Q: What does r2SCAN+rVV10 give for Be1 Cs2 O4 Si1 (space group Imm2, orthorhombic)?
A: The density is 4.31 g/cm³, the energy above competing phases is 33 meV/atom and the cohesive energy is 5.34 eV/atom.

Q: What does r2SCAN+rVV10 give for Br6 Nb1 Se2 Th1 (space group C2/m, monoclinic)?
A: The density is 5.51 g/cm³, the energy above competing phases is 20 meV/atom and the cohesive energy is 4.17 eV/atom.

Q: What does r2SCAN+rVV10 give for Cs2 Pd1 (space group P6_3/mmc, hexagonal)?
A: The density is 5.33 g/cm³, the energy above competing phases is 61 meV/atom and the cohesive energy is 1.95 eV/atom.

Task: estimate the r²SCAN result for Ac2Ni2Sn (space group Immm).
Answer: density 9.38 g/cm³, energy above competing phases 86 meV/atom, cohesive energy 4.34 eV/atom and states at Fermi level 0.54 per eV per atom

Q: What does r²SCAN give for Ni3 Rh3 Zr2 (space group Pmmm, orthorhombic)?
A: The density is 9.80 g/cm³, the energy above competing phases is -1 meV/atom, the cohesive energy is 5.81 eV/atom and the states at Fermi level is 0.44 per eV per atom.

Task: estimate the r2SCAN+rVV10 result for Au1 Ba2 Cl1 O2 (space group R-3m, rhombohedral).
Answer: density 5.85 g/cm³, energy above competing phases 11 meV/atom and cohesive energy 4.86 eV/atom

Q: What does r2SCAN+rVV10 give for MgH6C2O6S2 (space group P-3, trigonal)?
A: The density is 1.74 g/cm³, the energy above competing phases is 148 meV/atom and the cohesive energy is 4.29 eV/atom.

Q: What does r2SCAN+rVV10 give for Cd1 O3 Rb1 Y1 (space group Cmcm, orthorhombic)?
A: The density is 4.93 g/cm³, the energy above competing phases is 174 meV/atom and the cohesive energy is 4.79 eV/atom.